Computed values

* gas-phase ion-pair formation e⁻ + HfCp2Cl2 → HfCpCl2⁺ + Cp⁻ + e⁻: PBE0-D3(BJ)//ωB97X-D3(BJ) (remark: not checked against measurements) thermochemical threshold energy at 0 K 8.87 eV
* gas-phase reaction Al(CH3CH(CH3)O)(C2H5)2 → Al(C2H5)2 + CH3CH(CH3)O: optB88-vdW//PBE0-D3(BJ) (remark: not checked against measurements) reaction enthalpy at 298 K 466.7 kJ/mol
* Si₀.₅Ge₀.₅(100) (2×1) reconstruction with one H on each atom of the dimers, etch step (*Ge)(*Si)SiF2 + HF(g) + H2O(g) → (*Si)SiF3 + *GeH + H2O(g) (HF breaking the Si-Ge back bond, with H2O as the proton's relay; once the site has reacted with 1 HF), initial coordination shell of one Si at the site: 2 F at 1.60 and 1.60 Å, 1 Si at 2.35 Å, 1 Ge at 2.38 Å, supercell area 1.22 nm²: r2SCAN+rVV10 (remark: not checked against measurements; one random arrangement of the alloy) co-adsorption energy of both molecules before reaction (negative if bound) -0.85 eV, reaction energy (from the separated reactants to the separated products) -1.12 eV, reaction energy (from the separated reactants to the adsorbed products, before desorption) -1.19 eV, desorption energy of the gaseous product 0.07 eV
* In-Ga-Zn oxide (amorphous, 1:1:4 metal atomic ratio), O atom (bonded to 4 Zn; 3.49 Å from the defect) at interstitial H (charge +1; as a hydroxyl; nearest metals Zn at 2.5 Å, Zn at 2.5 Å, In at 2.6 Å, Zn at 2.7 Å and In at 2.7 Å): LAK on r2SCAN geometries (remark: such values missed their lab check; a learned potential made the glass; includes a lasting rearrangement of the glass) quadrupole coupling C_Q of ¹⁷O 2.44 MHz
* hexagonal GeO₂, Ru on the Ge site: G0W0 from r2SCAN + r2SCAN relaxation energies (remark: less sure for a partly filled d or f shell; a charge may not be stable; the host's gap may be too narrow; not converged with the cell's size; not checked against measurements) transition level above valence band (0/-1) 5.58 eV
* adsorbate-free CoSi₂(111) cut to expose an intact Si-Co-Si sandwich layer, surface Si atom (bonded to 3 Co and 3 Si, and to F of the adsorbate; level with the adsorbate-free surface's top heavy atom) beside reacted SiF4 (split into F3Si (on Co) and F (on Si)), adsorbate coverage of 0.91 per nm²: r2SCAN ΔSCF on r2SCAN+rVV10 geometries (remark: its lab check passed, but had no case like this; other products may be lower) core-level Si 2p3/2 binding energy (from the Fermi level, calibrated to one measured line) 99.80 eV, core-level Si 2p3/2 binding-energy shift (relative to the substrate's own line) 0.41 eV, initial-state part of the Si 2p3/2 shift (relative to the substrate's own line) 0.25 eV, final-state (screening) part of the Si 2p3/2 shift (relative to the substrate's own line) 0.16 eV
* CuCl₂(001) facet, reaction Cu* + 2 Cl* + en(g) → Cu vacancy + CuCl2(en)(g) (en = ethylenediamine) at a top Cu atom (originally bonded to 4 Cl), lateral cell area of 1.67 nm²: r2SCAN+rVV10 (remark: not checked against measurements; a lower magnetic state may exist) overall reaction energy per atom removed 1.63 eV
* the aqueous equilibrium [Si(C2H3O2)(OH)3] + C2H4O2 ⇌ [Si(C2H3O2)2(OH)2] + H2O, ligand, in any protonation state: acetate: r2SCAN-D4/SMD//B3LYP-D4 with no outer waters (remark: not checked against measurements, and ωB97M-V/SMD's mean absolute error on binding constants is 8.1 log units) log10 of the equilibrium constant at 25 °C -5.1
* one O atom filling a single Al vacancy in the top atomic layer of the Al-terminated (100) facet of NiAl, structural relaxation displaces oxygen from the site: r2SCAN+rVV10 on rescaled rev-vdW-DF2 geometries (remark: the same calculation in rev-vdW-DF2 missed its lab check on pure metals; the clean slab may be magnetic; metastable, as the impurity lies over 1 eV lower away from the site) substitution energy (O taken from gaseous H2O minus H2, Al returned to solid Al) 1.27 eV
* fluorine-passivated Si(100)-2×1 surface with one fluorine atom on each dimer atom, etch step (*Si)2(*SiF)SiF + MeOH(g) → (*Si)2(*SiF)Si(OCH3) + HF(g) (MeOH replacing F), periodic slab with a lateral area of 1.18 nm²: HSE06-D3(BJ)//r2SCAN+rVV10 with a ωB97M-V cluster correction (remark: r2SCAN+rVV10 missed its lab check on barriers) activation barrier (from the adsorbed state) 0.87 eV, transition-state energy (relative to the separated reactants) 0.35 eV, reverse barrier (from the adsorbed products) 0.73 eV, overall barrier (largest rise from any state to a later one, desorption included) 0.87 eV
* In-Ga-Zn oxide (amorphous, 4:1:1 metal atomic ratio), O atom (neighbours Ga at 1.88 Å (which has 4 O), Zn at 1.94 Å (4 O), In at 2.22 Å (5 O), In at 2.52 Å (6 O); 2.63 Å from the defect) at an O vacancy holding one H (charge +1; as H on metal; the missing O was bonded to 2 In, 1 Ga and 1 Zn; nearest metals Ga at 2.0 Å, Zn at 2.2 Å, In at 2.4 Å, In at 2.6 Å and In at 2.8 Å): LAK on r2SCAN geometries (remark: such values missed their lab check; a learned potential made the glass; the sign means little, as η is near 1) quadrupole coupling C_Q of ¹⁷O 3.14 MHz, field-gradient asymmetry η 0.94
* ZrO₂ in the tetragonal P42/nmc structure with La replacing 6.25% of the cations, charge-balanced by vacancies on 1.56% of the O sites, Zr₃₀La₂O₆₃ SQS supercell, one configuration, matched to the polar phase's (111) plane at 0% biaxial strain, own lowest-energy orientation: HSE06 on r2SCAN+rVV10 geometries (remark: not checked against measurements) calculated band gap (counting any defect levels) 5.51 eV
* amorphous In-Ga oxide (In:Ga = 1:5), Ga atom (bonded to 5 O; 3.92 Å from the defect) at interstitial H (charge -1; as H on metal; nearest metals Ga at 1.6 Å, Ga at 2.0 Å, Ga at 2.4 Å, In at 3.1 Å and Ga at 3.2 Å): r2SCAN meta-GGA (remark: not checked against measurements; a learned potential made the glass; usually not the lowest form at this charge; without the cell's charged background, about 0.2 eV higher per unit of positive charge; with the core hole its sign may differ) initial-state Ga 1s binding-energy shift (relative to its element's mean in the defect-free film) 0.06 eV, initial-state Ga 1s binding-energy shift (relative to the same atom without the defect) 0.07 eV
* gas-phase dissociative ionization e⁻ + RhCp(PMe3) → Rh(PMe3)⁺ + Cp + 2 e⁻: ωB97M-V//ωB97X-D3(BJ) (remark: not checked against measurements; a ground state's spin is unsure) thermochemical threshold energy at 0 K 8.99 eV
* CH₃C(CH)CH₂ on the Si-terminated (110) surface of Mo₃Si: rev-vdW-DF2 (remark: this method missed its lab check) formation energy (against CH4(g) and H2(g)) 3.07 eV
* aqueous-phase H₃O⁺-promoted hydrolysis of the P–O linkage in PH(O)(OCH₂CH₃)-OCH₂CH₃, plus 3 explicit H2O, etchant conc. 1 M, proceeding associatively: LC-ωPBE-D3(BJ)/SMD//B3LYP-D4 (remark: this method missed its lab check; in ωB97M-V/SMD it lies below a neighboring minimum, so is no barrier from that side; probably too high, as the hydronium must stay beside the bond) Gibbs energy of the third transition state relative to the separated reactants (P-O breaks and H transfer, 25 °C) 93.4 kJ/mol
* the aqueous conversion of [In(C2H7NO)2(H2O)2]³⁺ (octahedral, singlet, ligand bound by 2 alcohol OH and 2 amine N, protonated at coordinated alcohol O ×2) to [In(C2H7NO)2(H2O)4]³⁺ (octahedral, singlet, ligand bound by 2 amine N, protonated at alcohol O ×2), balanced by liquid water; ligand, in any protonation state: ethanolamine: ωB97M-V/SMD//B3LYP-D4 with 12 explicit outer waters and a learned potential's vibrations (remark: not checked against measurements; unsure by about 10 kJ/mol) standard Gibbs energy change at 25 °C 39.0 kJ/mol
* amorphous InZnO_x (In/Zn = 1/3), Zn atom (bonded to 4 O; 2.88 Å from the defect) at interstitial H (charge -1; as H on metal; nearest metals Zn at 1.7 Å, Zn at 1.7 Å, Zn at 2.9 Å, In at 2.9 Å and Zn at 3.1 Å): LAK on r2SCAN geometries (remark: such values missed their lab check; a learned potential made the glass; usually not the lowest form at this charge) quadrupole coupling C_Q of ⁶⁷Zn -20.1 MHz
* the aqueous cleavage of the Ge-Si bond of GeH2(SiH3)-SiH3 (a cluster model of SiGe) by HF2⁻, 3 further explicit waters, etchant at 1 mol/L, direct path with no adduct: LC-ωPBE-D3(BJ)/SMD//B3LYP-D4 (remark: this method missed its lab check) Gibbs energy of the reactant complex relative to the separated reactants (25 °C) 28.2 kJ/mol, Gibbs energy of the transition state relative to the separated reactants (Ge-F forms, Ge-Si breaks and H transfer, 25 °C) 172.8 kJ/mol, Gibbs energy of the product complex relative to the separated reactants (25 °C) 36.7 kJ/mol
* Ga₂O₃ in the amorphous phase, O atom (neighbours Ga at 1.80 Å (which has 4 O), Ga at 1.81 Å (5 O), Ga at 1.93 Å (5 O); H at 2.21 Å; 2.21 Å from the defect) at interstitial H (charge 0; as H on metal; nearest metals Ga at 1.8 Å, Ga at 2.2 Å, Ga at 2.6 Å, Ga at 2.8 Å and Ga at 3.4 Å): HSE06 on r2SCAN geometries (remark: a learned potential made the glass; this form is never the stable one in HSE06) isotropic ¹⁷O hyperfine coupling -26.8 MHz, principal ¹⁷O hyperfine value (smallest in size) -18.8 MHz, principal ¹⁷O hyperfine value (middle in size) -18.9 MHz, principal ¹⁷O hyperfine value (largest in size) -42.5 MHz
* α-Al₂O₃, Cl–vacancy complex (Cl_O–v_Al), charge -1, spin 1/2, about C1 symmetry, nucleus: Al with 6 O at 1.76 to 2.08 Å, 1.95 Å from the atom with the most spin: HSE06 hybrid DFT (remark: the isotropic part lacks core polarization) principal ²⁷Al hyperfine value (smallest in size) -13.5 MHz, principal ²⁷Al hyperfine value (middle in size) -16.7 MHz, principal ²⁷Al hyperfine value (largest in size) -16.8 MHz
* reaction SiBr3* → SiBr2* + Br* on Si-terminated ZrSi2(021) (axes c < a < b): rev-vdW-DF2 (remark: this method missed its lab check; no saddle was found on the path) energy of the proposed path's top above the adsorbed reactant 0.20 eV
* Al3Lu (Pm-3m), Cl on Lu's site: PBEsol + defect scattering theory (remark: not checked against measurements) residual resistivity in the dilute limit 10.3 μΩ cm per at.%
* slab model of the orthorhombic Pca21 ZrO₂ (101) surface (free-standing, 8 cation layers), polarization along c, NH substituted for O on both surfaces, 1 per surface per 37 Å² cell: HSE06 on r2SCAN+rVV10 geometries (remark: not checked against measurements; it may have no barrier to the lower form; sensitive to the arrangement of H; only metastable; the k-mesh can miss a band edge) ionisation energy (polarization's positive face) 3.96 eV, ionisation energy (polarization's negative face) 6.39 eV, electron affinity (polarization's positive face) 1.43 eV, electron affinity (polarization's negative face) 3.86 eV, calculated band gap (counting any surface states) 2.53 eV
* TiCl₄ adsorbed at the bare (110) facet of RuO₂, coverage 0.85 per nm², reacted: split into TiCl2 (on O and Ru) and 2 × Cl (on Ru), 2 Ti-Cl bonds opened: vdW-DF2 (remark: the same calculation in r2SCAN+rVV10 missed its lab check; other products may be lower) reactive adsorption energy from the gas (negative if exothermic) -2.40 eV
* monoclinic HfO2(001) between TaC(001) electrodes, O atom (bonded to 3 Hf at 2.06 to 2.14 Å; 5.4 Å into the monoclinic HfO2(001) from the electrode's outer plane) in a stack: r2SCAN ΔSCF (remark: atoms' shifts narrowly missed their lab check; one small model of the interface; the oxide's binding energies are probably too high) core-level O 1s binding energy (from the Fermi level, calibrated to one measured line) 531.29 eV
* tetragonal (P42/nmc) ZrO2 with Y on 6.25% of the cation sites, compensating vacancies on 1.56% of the O sites and uncompensated vacancies on 3.12% of the O sites, stress-free, one quasi-random Zr30Y2O61 cell: r2SCAN+rVV10 density 6.015 g/cm³, effective polar phonon frequency 232 cm-1
* a-SiO₂ with an OH site density of 4.1 sites/nm², (2,4-dimethylpentadienyl)(ethylcyclopentadienyl)ruthenium adsorbed on a full inhibitor layer of bis(dimethylamino)dimethylsilane (bound by SiMe2(NMe2)2 + H* → SiC4H12N* + C2H7N; 2.1 per nm²), less one molecule per cell,, lateral cell area: 1.45 nm²: r2SCAN+rVV10 (remark: not checked against measurements; one patch of a glass that a learned potential made; the reference layer relaxed to a lower form; the slab has a lower form) molecular adsorption energy (negative if bound) -0.88 eV
* cristobalite-like GeSe₂ (I4̄2d), W on the Ge site: r2SCAN+rVV10 with HSE06 band edges zero phonon line (electron capture at charge +1) 1.38 eV, relaxation energy (electron capture at charge +1) 0.15 eV, mean phonon energy (electron capture at charge +1) 27 meV, lower bound on the Huang Rhys factor (electron capture at charge +1) 5.4, classical barrier to nonradiative capture (electron capture at charge +1) 2.57 eV, emission width at 300 K (electron capture at charge +1) 0.21 eV
* intermetallic RuTi (Pm3̄m), Co on the Ti site, rich conditions defined by equilibrium with the elemental solids or by vacancy formation energies falling to zero, other intermetallic or compound phases disregarded: optB86b-vdW on r2SCAN geometries (remark: not checked against measurements) solution energy (Ru-rich, Co from bulk Co) 0.61 eV, solution energy (Ti-rich, Co from bulk Co) 2.14 eV
* O₂_i molecule in a-In-Ga-Zn-O at an In:Ga:Zn atomic ratio of 1:3:6, cavity-adjacent position occupied in the 0 charge state by spin-triplet O₂, both O atoms uncoordinated by metal, εF at the CBM, chemical potential taken from O₂ gas: HISS (remark: a learned potential made the glass; not checked against measurements, and a related check on crystals missed; without dispersion; one site in one model) formation energy (charge 0) 1.35 eV, formation energy (charge -1) -0.17 eV
* gaseous Mn(CO)2, name: dicarbonylmanganese: ωB97M-V//ωB97X-D3(BJ) Mn 3d share of the orbital emptied by vertical ionization 65 %, C 2p share of the orbital emptied by vertical ionization 19 %, O 2p share of the orbital emptied by vertical ionization 15 %, root-mean-square radius of the orbital emptied by vertical ionization 1.6 Å